Simulation summary

Calculations on a Hg substitutional on In (HgIn) (11-fold site) in trigonal Pt$_2$In$_3$ (P$\bar{3}$m1, #164) (1 in 18) with PBEsol yield a substitution energy of 0.60 eV.
With BEEF-vdW, we obtain for a Pt substitutional on Pb (PtPb) (site 2 of 2) in orthorhombic Pb$_3$O$_4$ (lead tetroxide) (Pbam, #55) (1 in 12) a substitution energy of 2.39 eV.
With HSE06, we obtain for a Sb substitutional on Cd (SbCd) (site 1 of 2) in monoclinic MgCdTe$_2$ (Cm, #8) (1 in 12) a substitution energy of 2.58 eV.
Calculations on a vanadium substitutional on Ti in tetragonal TiNb$_2$Ga$_4$ (I4/mmm, #139) (1 in 4) with PBEsol yield a substitution energy of 1.47 eV.